Computed values

monoclinic B4PAs2Sb [Cm], Te(As) (site 1 of 2), substitution level 1/12 by r2SCAN -> lattice parameter a 11.36 Å, lattice constant b 3.438 Å, c 5.961 Å, average of the 4 shortest interatomic distances from the doping site 2.255 Å, volume change per atom 1.261 %
cubic Ta3Al2C [P4132], Si(C), substitution level 1/4 by WC (remark: doubtful: it includes the strain energy of another functional's geometry) -> substitution energy 2.6 eV
tetragonal CsZn4PAs2 [P4/mmm] by WC -> density of electronic states g(E) within roughly 0.4 eV on either side of the Fermi level 0.091 states/eV per atom
trigonal RbInMo2O8 [P-3m1], N(O) (1-fold site), substitution level 1/24 by r2SCAN -> calculated widest band gap in the vicinity of the Fermi level 3.241 eV, calculated highest occupied to lowest unoccupied eigenvalue gap 0.000 eV
monoclinic Pd6ZnIn5 [C2/m], (0 1 0) facet, 6.8 Å thick film by r²SCAN+SOC (remark: doubtful: the k-mesh, or the interpolation on it, may be too coarse) -> density of electronic states g(E) within roughly 0.2 eV on either side of the Fermi level 0.371 states/eV per atom
tetragonal UIrGa5 [P4/mmm], neutral V(Ir), pure-element reservoirs, 28-atom supercell by r2SCAN (remark: doubtful: it includes the strain energy of another functional's geometry) -> E_form 2.4 eV
orthorhombic Sr3PbTe4 [Pmmm] by r²SCAN+rVV10 -> calculated widest band gap in the vicinity of the Fermi level 1.965 eV, calculated highest occupied to lowest unoccupied eigenvalue gap 1.965 eV
Au3Ag3Ga [P63/m], (10-11) surface, 7.6 Å film by PBEsol -> workfunction 4.7 eV
orthorhombic La4RuAu3 [Pmm2] by PBEsol -> formation enthalpy -0.6 eV atom⁻¹
RuIrCu [P4/nmm], (101) surface, 10.4 Å film by HSE06 (remark: doubtful: it includes the strain energy of another functional's geometry) -> surface energy γ 2.7 J/m2
W4Mo5 [I4/mmm], (110) surface, 6.7 Å film by r2SCAN -> density of electronic states g(E) within roughly 0.2 eV on either side of the Fermi level 0.818 states/eV per atom
IrNi3Se8, isolated sheet by PBEsol -> density of electronic states g(E) within roughly 0.4 eV on either side of the Fermi level 0.514 states/eV per atom
Li4Ca2MgSi2N6 [C2/m] by DD-r²SCANH -> calculated widest band gap in the vicinity of the Fermi level 5.464 eV, calculated highest occupied to lowest unoccupied eigenvalue gap 5.464 eV
monoclinic BaPtAuBiSb [P21/m], (0 1 0) facet, 9.6 Å thick film by MVS -> workfunction 3.8 eV
cubic ScNi [Pm-3m], (1 1 0) facet, 4.4 Å thick film by HSE06 -> calculated band gap 0.0 eV
hexagonal Ca2VIr3 [P63/mmc], neutral Vac(V), 36 atoms per supercell by HSE06 -> density of electronic states g(E) within roughly 0.4 eV on either side of the Fermi level 0.483 states/eV per atom
Y8C3NSe4 [R-3m], Zr substituting for Y (next to 2 C and 1 N), 3.12% Zr by r2SCAN -> lattice parameter a 7.472 Å, c 19.58 Å, average of the 3 shortest interatomic distances from the doping site 2.289 Å, volume change per atom -0.528 %
rhombohedral SrCa2Pt9 [R-3m] by vdW-DF2 -> density of electronic states g(E) within roughly 0.4 eV on either side of the Fermi level 0.575 states/eV per atom
monoclinic Cd5HgSe4Te2 [Cm], neutral Cd(Te) (next to 4 Cd), pure-element reservoirs, 36-atom supercell by r²SCAN-L (remark: doubtful: it includes the strain energy of another functional's geometry) -> E_form 2.7 eV
Hf2Pd3In [P-3m1] by PBEsol -> volume per atom 18 Å^3/atom
Ag8Ge, slab model of the (100) surface, t ≈ 9 Å, outermost Ag atoms replaced with Au by LDA -> workfunction 5.2 eV
triclinic Mo3VSe4Te4 [P1], neutral Vac(Te) (site 3 of 4), 24 atoms per supercell by r²SCAN+rVV10 -> density of electronic states g(E) within roughly 0.4 eV on either side of the Fermi level 0.330 states/eV per atom, spin polarisation of the electronic states near the Fermi level -14.51 %, M_tot per cell 1.466 μ_B, largest on-site spin moment 0.959 μ_B
trigonal AuAg4In [P3m1] by HSE06 -> calculated band gap 0.0 eV
rhombohedral Ta2WMoO11 [R3m], isolated sheet, 1L by HLE17 (remark: doubtful) -> directionally averaged hole effective mass (harmonic mean) 1.899 m_e